{"compound": "Sr3Al2O6", "space_group": "I4/mmm, no. 139", "method": "r2SCAN", "r2SCAN work of adhesion to Ag(001) [J/m2]": 0.30, "r2SCAN interface energy with Ag(001) [J/m2]": 1.40, "Wad/W_coh with Ag(001) (r2SCAN)": 0.15}
{"compound": "LaBN2", "space_group": "P-1", "system": "partner: Ag(001)", "method": "r2SCAN", "r2SCAN work of adhesion to Ag(001) [J/m2]": 0.76, "Wad/W_coh with Ag(001) (r2SCAN)": 0.38, "r2SCAN interface energy with Ag(001) [J/m2]": 1.31}